Simulation summary

Crystal  Space group  System  Method  Remark  Result
NaBaAgSnS₄  I-4, no. 82  -  PET-OMat-S (machine-learned potential)  -  atomic volume 26.5 Å3/atom
AgSbSn  R-3m, no. 166  -  AM05  -  reflectance (589 nm) 83.45 %; RI at 589 nm 1.173; optical extinction coefficient at a wavelength of 589 nm 4.862; RI at 193 nm 0.692; optical extinction coefficient at a wavelength of 193 nm 1.942
C₆H₆Se₆  P2₁/c, no. 14  -  rVV10  -  atomic volume 15.3 Å3/atom
Ba₂SrGaO  P4/mmm, no. 123  -  hybrid DFT (HSE06)  -  density of states within about 0.2 eV of the Fermi energy 0.518 states/eV per atom; G_Hill 21.97 GPa; Young's modulus (Voigt–Reuss–Hill average) 54.43 GPa; elastic stiffness constant C11 58.37 GPa; elastic stiffness constant C12 10.26 GPa; elastic stiffness constant C13 28.98 GPa
Ca₂PtCuAl₄  Amm2, no. 38  -  DFT-PBEsol  -  density of states within about 0.2 eV of the Fermi energy 0.397 states/eV per atom; G_Hill 43.79 GPa; Young's modulus (Voigt–Reuss–Hill average) 107.4 GPa; ν_VRH 0.227; aggregate compressional wave velocity V_P 5.034 km/s; aggregate shear-wave velocity V_S 2.993 km/s
copper(I) dicyanamide  Cmcm, no. 63  -  PET-MAD-S 1.6+D3(BJ) (machine-learned potential)  -  lowest zone-center optical phonon frequency (negative if imaginary) 22.94 cm⁻¹
Hf₂GaC  R3m, no. 160  pressurized to 4 GPa  AM05  doubtful: the average over energy may be far from the value at the Fermi level itself, and can even change the other way  density of states within about 0.2 eV of the Fermi energy 0.278 states/eV per atom
Co₂Pt₂PdNi  P4mm, no. 99  -0.75% equibiaxial strain in (001)  DFT (LDA)  -  net spin moment 0.88 μ_B/atom